compound, space group, method, shear modulus [GPa], Young's modulus [GPa], Poisson ratio, density [g/cm³], hydrostatic bulk modulus [GPa], universal anisotropy index, measured
Fe2 Mn1 Pd9, P4/mmm, DFT-r2SCAN, 68.9, 183, 0.33, 10.7, 179, 0.80, -
B2 C1 Pr1 Rh2, I4/mmm, DFT-r2SCAN, 67.0, 181, 0.35, 8.24, 204, 1.2, -
AlVO4, I-4, DFT-r2SCAN, 12.4, 24.7, 0.00, 1.93, 6.1, 3.3, -
Fe3 Mg1 O12 P3, P1, r2SCAN+U, 16.5, 39.8, 0.20, 3.04, 12.9, 5.3, -
Fe1 Ta2 W1, P4/mmm, DFT-r2SCAN, 78.7, 211, 0.34, 15.9, 223, 0.25, -
C₁₂H₁₅NO₄, P-1, r2SCAN+rVV10, 5.1, 13.3, 0.30, 1.46, 10.7, 3.8, -
Al3 I1 Te3, Pnma, r2SCAN+rVV10, 10.6, 26.4, 0.25, 4.25, 16.0, 1.1, -
F5 Sr1 V1, P2₁/c, r2SCAN+U, 30.7, 79.5, 0.29, 4.14, 64.3, 0.51, -
Co1 Cu1 Ni4, P4/mmm, DFT-r2SCAN, 89.6, 236, 0.31, 9.28, 211, 1.7, -
Cu2 In1 O4, I4₁/a, DFT-r2SCAN, 69.1, 183, 0.33, 7.04, 175, 0.39, -
Al1 As2 Na3, Ibam, DFT-r2SCAN, 15.2, 37.9, 0.25, 2.82, 23.8, 0.84, "density 2.8 g/cm³ (orthorhombic, calculated from lattice parameters, X-ray)"
Cr1 F6 In1 Sn1, P3m1, r2SCAN+U+rVV10, 13.5, 34.4, 0.27, 4.77, 18.9, 1.4, -
C₃H₅N₅, P2₁/c, r2SCAN+rVV10, 6.1, 16.3, 0.33, 1.65, 14.5, 7.5, -
zinc tin phosphide, P-4m2, DFT-r2SCAN, 43.9, 110, 0.25, 4.52, 74.5, 0.55, "ZnSnP2 (chalcopyrite, I-42d): density 4.52 g/cm³ (298 K, X-ray), bulk modulus 69.4 GPa (298 K)"
As4 Au1 Sn5, I4/mmm, DFT-r2SCAN, 32.9, 85.4, 0.30, 7.66, 70.9, 1.6, -
N1 Pd1 Sr6, C2/m, r2SCAN+rVV10, 11.8, 29.6, 0.26, 3.51, 19.6, 0.66, -